Calculated properties

Crystal	Symmetry	Case	Method	Volume [Å³/atom]
AlB2N2P	I-4m2	external pressure of 20 GPa	r²SCAN	8.7
ordered In0.5Ga0.5Sb0.5As0.5	P4/nmm	-	PBEsol	22.7